DFT results

vacuum-separated HfO₂ (111) slab containing 3 cation planes and constructed from the non-centrosymmetric orthorhombic structure (space group Pca2_1), polar axis c, bare
functional: HSE06 on r2SCAN+rVV10 geometries
remark: not checked against measurements
parent-crystal ΔE vs. bulk monoclinic (P21/c): 72.4 meV per cation
vacuum level offset ΔE_vac (positive polar face minus negative polar face): -1.26 eV

the reaction CH2CHCHCH2* → CH2CHCCH2* + H* on Ir(111)
functional: rev-vdW-DF2
remark: this method missed its lab check
activation energy from the adsorbed reactant: 0.27 eV
E_TS − E(gas-phase reactant): -2.16 eV

H_i defect in amorphous In-Ga-Zn oxide, cation ratio In:Ga:Zn = 10:1:1, 177-atom sample no. 5
functional: HSE06 (relaxed in HSE06)
remark: a learned potential made the glass; the activation energy is too high, to judge by measurements
effective long-range hopping barrier with the deepest site as energy zero, charge +1: 1.46 eV

[Ba(OH)₂(H₂O)₅] in aqueous solution, capped trigonal prismatic, singlet
functional: B3LYP-D4/C-PCM with 12 explicit outer waters
mean Ba–OH bond distance: 2.705 angstrom
average Ba–OH₂ bond length: 2.881 angstrom
count of donated hydrogen bonds to outer-sphere water: 8
number of hydrogen bonds donated to the solute by outer-shell water molecules: 6

Al2O3 on Al0.25Ga0.75N(0001), Ga atom (bonded to 3 N at 1.98 to 2.11 Å and 1 Ga at 2.68 Å; 1.8 Å from the defect's centre; 5.9 Å into the Al0.25Ga0.75N from the interface at the Ga face (0001) of Al0.25Ga0.75N) at an N vacancy (charge -1; 6.1 Å into the Al0.25Ga0.75N from the interface at the N face (000-1) of Al0.25Ga0.75N) in a stack
functional: r2SCAN ΔSCF on HSE06 geometries
remark: atoms' shifts narrowly missed their lab check; one small model of the interface; the glass has partly ordered
Ga 2p XPS chemical shift relative to the average binding energy inside defect-free Al₀.₂₅Ga₀.₇₅N: -0.86 eV

Zn-Ta co-doped wurtzite AlN with 4.17% Zn and 2.08% Ta on the cation sites, stress-free, one quasi-random Al45Zn2TaN48 cell, single domain
functional: LDA
remark: the same calculation in r2SCAN+rVV10 missed its lab check
piezoelectric strain coefficient d33: 6.6 pm/V
piezoelectric strain coefficient d31: -2.7 pm/V
piezoelectric strain coefficient d15: -3.3 pm/V
thin-film piezoelectric coefficient d33,f along c, substrate-clamped: 4.84 pm/V

gas-phase dissociative ionization e⁻ + GeH(OMe) → Ge(OMe) + H⁺ + 2 e⁻
functional: CCSD(T)//ωB97X-D3(BJ)
remark: not checked against measurements
thermochemical threshold at 0 K: 16.53 eV

alpha-ThSi2-type lanthanum disilicide
functional: r²SCAN
remark: not checked against measurements
EPC constant λ: 0.542
λ_tr (∥ a): 0.539
c-axis transport electron–phonon coupling constant: 0.510
logarithmic average phonon frequency ω_log: 20.0 meV